DFT results

Calculations on monoclinic Mo₂W₃S₇Se₃ in Cm with r²SCAN yield a hole mass (harmonic mean over directions) of 0.722 m_e. Calculations on Mg2Cu4SiGeS6Se2 in Cm with r²SCAN yield a hole mass (harmonic mean over directions) of 0.578 m_e and an energy of mixing from MgCu2SiS3Se and MgCu2GeS3Se in the Cm structure of 1.108 meV/atom. Calculations on monoclinic Bi₄SiGeO₁₀ in Cm with PBEsol yield a hole mass (harmonic mean over directions) of 1.424 m_e, a median energy of the optical transitions of 6.666 eV and an energy of mixing from Bi2SiO5 and Bi2GeO5 in the Cmc21 structure of 3.541 meV/atom. Calculations on orthorhombic Zn₂BaGe₂O₇ in Cmcm with r²SCAN yield a hole mass (harmonic mean over directions) of 2.889 m_e.